Simulation summary

DFT (r2SCAN) predicts that monoclinic Mg$_{10}$Ag$_{12}$CdPb (space group C2/m, no. 12) (remark: doubtful) has an alloy formation enthalpy from the Immm parent compounds Mg$_5$Ag$_6$Pb and Mg$_5$Ag$_6$Cd of 1.181 meV atom⁻¹.